First-principles data

Compound, Symmetry, Functional, Remark, Result
Mo3V5, P4/mmm, MACE-MPA-0 (machine-learned potential), -, formation energy per atom -0.10 eV atom⁻¹
Zn2Ni2NbTi, P-3m1, HSE06, without LO-TO splitting, highest phonon wavenumber at q = 0 (without LO–TO splitting) 311 cm-1